{"compound": "third intermediate in the aqueous cleavage of the Ta-O bond of TaO(OH)2-OTaO(OH)2 (a cluster model of Ta2O5) by H2O2 (keeping its O-O bond)", "system": "3 further explicit waters, etchant at 1 mol/L, a path on which the metal first binds the new group; at this point: with the bond whole and a new group other than water on the metal", "method": "ωB97M-V/SMD//B3LYP-D4", "Ta-O Wiberg bond order (bond to the leaving group)": 0.51}